Computed values

Q: What does r2SCAN give for Sc₂NbNi₉ (space group P4/mmm)?
A: The crystal density is 8.05 g/cm^3, the decomposition energy ΔE_d (compound minus competing phases) is 8 meV atom⁻¹, the cohesive energy E_c is 5.03 eV atom⁻¹ and the N(E_F) is 0.36 per eV per atom.

Q: What does r2SCAN give for FePd5 (space group Cmmm)?
A: The crystal density is 11.16 g/cm^3, the decomposition energy ΔE_d (compound minus competing phases) is -4 meV atom⁻¹, the cohesive energy E_c is 4.33 eV atom⁻¹ and the N(E_F) is 0.69 per eV per atom.

Task: estimate the r2SCAN result for NiPdSi₂ (space group Pmc2₁).
Answer: crystal density 6.90 g/cm^3, decomposition energy ΔE_d (compound minus competing phases) 29 meV atom⁻¹, cohesive energy E_c 5.00 eV atom⁻¹ and N(E_F) 0.25 per eV per atom

Q: What does PBEsol give for Nb₅Pd₄As₄ (space group I4/m)?
A: The crystal density is 9.62 g/cm^3, the decomposition energy ΔE_d (compound minus competing phases) is 64 meV atom⁻¹ and the N(E_F) is 0.47 per eV per atom.